Simulation summary

Formula	Space group	System	Theory	Remark	Result
Ni2 O7 Y2	Fd3̄m	neutral Oᵢ center, 44-atom cell	r2SCAN meta-GGA	-	calculated maximum gap around the Fermi energy 0.638 eV; calculated occupied-unoccupied gap 0.638 eV
Ca1 Mg4 Pd2 (0 0 1)	P4₂/mnm	6.6 Å film	HSE06 hybrid DFT	doubtful	N(E) within ~0.2 eV of E_F 0.459 states/eV per atom
Pb3CdS2Se2	R-3m	(11-20) surface, 4.2 Å film	HSE06 hybrid DFT	-	average nearest-neighbor distance 2.685 Å; film thickness measured between the outermost atomic centers 2.089 Å; smallest interatomic separation 2.596 Å
Bi1 C1 O3	R3̄m	-	r2SCAN+D3(BJ)	-	volume per atom 13.5 Å³ per atom